{"formula": "RuVO4", "sg": "P21/c", "case": "(010) surface, 9.5 Å film", "xc": "DFT (r2SCAN)", "density of states within about 0.2 eV of the Fermi level [states/eV per atom]": 0.604}
{"formula": "tetragonal strontium disilicide", "case": "(110) facet, t_film = 14.0 Å", "xc": "DFT (r2SCAN)", "density of states within about 0.2 eV of the Fermi level [states/eV per atom]": 0.320}
{"formula": "Mg3RuC4", "sg": "Immm", "xc": "r2SCAN+D3(BJ)", "density of states within about 0.2 eV of the Fermi level [states/eV per atom]": 0.352}
{"formula": "N₂NbTa", "case": "(10-10)-oriented film, approximately 10 Å thick, with P on the outermost N sites", "xc": "DFT (PBE)", "density of states within about 0.2 eV of the Fermi level [states/eV per atom]": 0.462}
{"formula": "IrCuAl3", "sg": "P3m1", "case": "(11-20) surface, 4.2 Å film", "xc": "revPBE", "density of states within about 0.2 eV of the Fermi level [states/eV per atom]": 0.614}
{"formula": "gamma-titanium aluminide", "sg": "P4/mmm, no. 123", "case": "(110) facet, t_film = 8.0 Å", "xc": "DFT (LDA)", "density of states within about 0.2 eV of the Fermi level [states/eV per atom]": 1.009}
{"formula": "hcp copper", "case": "(0001) facet, t_film = 4.1 Å", "xc": "DFT (PBEsol)", "density of states within about 0.2 eV of the Fermi level [states/eV per atom]": 0.360}
{"formula": "Co₂PtSi₆", "sg": "Immm, no. 71", "case": "(001) facet, t_film = 22.8 Å", "xc": "DFT (PBE)", "density of states within about 0.2 eV of the Fermi level [states/eV per atom]": 0.343}